{"compound": "α-cristobalite SiO2(101) with 4.9 single silanols per nm²", "system": "band of the torsion of OH bonded to B (mixed with the skeletal bend at B bonded to three O; the lower in wavenumber of 2 such; 2 modes per cell) at the reacting site before the step B-O-H* + Hf(NMe2)4 → B-O-Hf(NMe2)3* + HNMe2 (earlier: BCl3 binds at O-H and loses Cl as HCl, then H2O replaces the grafted group's Cl with OH, releasing HCl (twice)), 1.6 nm² cell", "method": "GGA-PBEsol", "remark": "not checked against measurements; less sure, as it couples to atoms that were held", "out-of-plane IR intensity per cell [km/mol]": 85}
{"compound": "uncovered (110) face of molybdenum", "system": "band of the skeletal bend at Si bonded to three F and Mo (mixed with the Mo-F stretch of F bonded to Mo and Si; the higher in wavenumber of 2 such; one mode per cell) at the reacting site before the step F* + SiF3* → SiF4 (earlier: SiF4 dissociates at its bond to F), computational cell 1.1 nm² in area", "method": "r2SCAN+rVV10", "remark": "not checked against measurements", "out-of-plane IR intensity per cell [km/mol]": 36}
{"compound": "(2×1)-reconstructed Si₀.₅Ge₀.₅(100) surface with each dimer atom capped by a single H", "system": "band of the antisymmetric Si-C stretch of CH3 bonded to Si (mixed with the rock of CH3 bonded to Si; 2 modes per cell) at the reacting site after the step Si-H* + SiMe3(NMe2) → Si-SiMe3* + HNMe2, computational cell 1.2 nm² in area", "method": "GGA-PBEsol", "remark": "not checked against measurements; one random arrangement of the alloy; the product may have lower forms; rough, from few k-points", "absolute IR intensity A per cell (E ∥ surface, both directions summed) [km/mol]": 17}
{"compound": "a-InGaZnO₄ (6.9 OH/nm²)", "system": "band of the Ga-O stretch of OH bonded to Ga (the higher in wavenumber of 2 such; one mode per cell) at the reacting site before the step O-HfCl3* + H2O → O-HfCl2(OH)* + HCl (earlier: HfCl4 binds at O-H and loses Cl as HCl), computational cell 1.2 nm² in area", "method": "GGA-PBEsol", "remark": "not checked against measurements; one small patch, and a learned potential made the glass; other bonds also changed, which the equation doesn't show", "out-of-plane IR intensity per cell [km/mol]": 18}
{"compound": "adsorbate-free Ge(100) with tilted dimers in a p(2×2) arrangement", "system": "band of the antisymmetric N-C stretch of CH3 bonded to N (mixed with the rock of CH3 bonded to N; the higher in wavenumber of 2 such; 4 modes per cell) at the reacting site after the step Hf(NMe2)4 → Hf(NMe2)3* + NMe2*, computational cell 1.3 nm² in area", "method": "rev-vdW-DF2", "remark": "not checked against measurements; the product may have lower forms", "out-of-plane IR intensity per cell [km/mol]": 13}
{"compound": "bare monoclinic HfO₂ (1̄11) slab", "system": "band of the Mo-Cl stretch of Cl bonded to Mo (one mode per cell) at the reacting site after the step MoCl5 → MoCl4* + Cl*, computational cell 1.3 nm² in area", "method": "rev-vdW-DF2", "remark": "not checked against measurements; the product may have lower forms", "out-of-plane IR intensity per cell [km/mol]": 55}
{"compound": "hydroxylated α-Al₂O₃(0001) with a bridging OH density of 15.3 nm⁻²", "system": "band of the bend of OH bonded to two Al (the highest in wavenumber of 3 such; one mode per cell) at the reacting site after the step O-SiMe3* + Al2Me6 → O-Al2Me5* + SiMe4 (earlier: SiMe3(NMe2) binds at O-H and loses NMe2 as HNMe2), computational cell 1.4 nm² in area", "method": "GGA-PBEsol", "remark": "not checked against measurements; the product may have lower forms", "out-of-plane IR intensity per cell [km/mol]": 1.8}
{"compound": "(0001) face of beta-Si₃N₄ carrying 6.0 NH₂ sites and 6.0 NH sites per nm²", "system": "band of the scissor of NH2 bonded to Hf and Si (mixed with the scissor of NH2 bonded to Hf; scissor of NH2 bonded to Si; 2 modes per cell) at the reacting site before the step N-H* + N-Hf(NH2)3* → (N)2Hf(NH2)2* + NH3 (earlier: HfCl4 binds at N-H and loses Cl as HCl, then NH3 replaces the grafted group's Cl with NH2, releasing HCl (three times)), computational cell 1.5 nm² in area", "method": "r2SCAN+rVV10", "remark": "not checked against measurements", "out-of-plane IR intensity per cell [km/mol]": 0.2}